Calculated properties

Compound	System	Functional	Remark	Result
gas-phase oxygen transfer Ru(CH3)Cp(CO) + N2O → RuO(CH3)Cp(CO) + N2	-	r²SCAN-D4 on a saddle from the learned potential OrbMol-v2	not checked against measurements; DFT didn't confirm this saddle; a far lower saddle may exist	electronic energy of the transition state for step 2 of 2 with respect to the separated reactants, triplet pathway 39.6 kJ/mol
the gas-phase oxidative addition Ni(CO)3 + HBr → NiHBr(CO)3	-	ωB97M-V on a saddle from the learned potential OrbMol-v2	not checked against measurements; DFT didn't confirm this saddle	relative electronic energy of the singlet TS for step 2 of 2 (separated reactants taken as zero) 26.8 kJ/mol
the gas-phase abstraction NbH3Cp2 + O → NbH2Cp2 + OH	-	PBE0-D3(BJ) on a saddle from the learned potential OrbMol-v2	not checked against measurements; DFT didn't confirm this saddle	E(TS) − E(separated reactants), triplet path -5.1 kJ/mol
gas-phase Rh(hfac)(CO)2 + N2H4 ⟶ Rh(NH2NH)(CO)2 + Hhfac	Hhfac: hexafluoroacetylacetone (enol), hfac: hexafluoroacetylacetonate	ωB97M-V on a saddle from the learned potential OrbMol-v2	not checked against measurements; DFT didn't confirm this saddle	relative electronic energy of the singlet TS for step 2 of 2 (separated reactants taken as zero) 28.6 kJ/mol
gas-phase oxidative addition NbHCp2 + Si2H6 → NbH(SiH3)2Cp2	-	ωB97M-V on a saddle from the learned potential OrbMol-v2	not checked against measurements; DFT didn't confirm this saddle	E(TS) − E(separated reactants), triplet path 91.0 kJ/mol
reaction of Ta(CH3)3Cl2 with N2H4 to form Ta(NH2NH)(CH3)3Cl and HCl in the gas phase	-	ωB97M-V on a saddle from the learned potential OrbMol-v2	not checked against measurements; DFT didn't confirm this saddle	relative electronic energy of the singlet TS for step 1 of 2 (separated reactants taken as zero) -9.8 kJ/mol
gas-phase ligand exchange between IrH(CO)4 and Zn(C2H5)2 to form Ir(C2H5)(CO)4 and ZnH(C2H5)	-	r²SCAN-D4 on a saddle from the learned potential OrbMol-v2	not checked against measurements; DFT didn't confirm this saddle	singlet TS electronic energy with respect to the isolated reactants 233.5 kJ/mol
gas-phase abstraction Rh(cod)Cp + Br → Rh(cyclo[CH2CH2CHCHCH2CHCHCH])Cp + HBr	cod: 1,5-cyclooctadiene	ωB97M-V on a saddle from the learned potential OrbMol-v2	not checked against measurements; DFT didn't confirm this saddle	electronic energy of the doublet transition state relative to the separated reactants -7.2 kJ/mol